AlGeO₃ (P3̄1m) by BLYP (remark: doubtful: it includes the strain energy of another functional's geometry) → formation energy -2.24 eV per atom
BaSi₆N₈O (Imm2), -2.4% biaxial strain in the (001) plane by CHGNet 0.3.0 (machine-learned potential) → energy relative to the unstrained cell 14.18 meV/atom, mean in-plane stress, positive in tension -7.926 GPa
TlAgNa₂Cl₆ (R3) by r²SCAN → volume 25.2 Å³ per atom
SrPdAg4 (P-6m2), -2% biaxial strain in the (10-10) plane by r²SCAN → lattice constant c 4.478 Å, density 8.474 g/cm³, mean distance to the nearest neighbour 2.828 Å, shortest distance from Sr to its first shell of neighbours 3.202 Å, longest distance from Sr to its first shell of neighbours 3.629 Å, strain normal to the (10-10) plane 2.165 %